At the r2SCAN meta-GGA level, Ti5WOsB6 (C2/m) (partner: Cu(111)) shows a r²SCAN adhesion energy per unit area on copper (111) of 3.10 J/m² and a wetting ratio W_ad/2γ with Cu(111) (r²SCAN) of 0.99.

At the r2SCAN meta-GGA level, hexagonal Nb2CP (P63/mmc) (partner: Cu(111), face: (0 0 1)) shows a r²SCAN adhesion energy per unit area on copper (111) of 2.08 J/m², a wetting ratio W_ad/2γ with Cu(111) (r²SCAN) of 0.66 and an interfacial energy with Cu(111) (r2SCAN) of 1.67 J/m².

According to r2SCAN meta-GGA, orthorhombic NiTa4P (Cccm) has a r²SCAN adhesion energy per unit area on copper (111) of 4.17 J/m² and a wetting ratio W_ad/2γ with Cu(111) (r²SCAN) of 1.33.

At the r2SCAN meta-GGA level, monoclinic Os2ReVTi8B12 (P2/m) (partner: Cu(111)) shows a r²SCAN adhesion energy per unit area on copper (111) of 3.57 J/m² and a wetting ratio W_ad/2γ with Cu(111) (r²SCAN) of 1.14.